Calculated properties

According to r2SCAN, P substituting for O (next to 6 Sr) in BaSr3O4 (Pm-3m) (1 in 16) has a lattice parameter a of 5.344 angstrom, an average of the 6 shortest interatomic distances from the doping site of 2.875 angstrom and a volume change per atom of 4.182 %.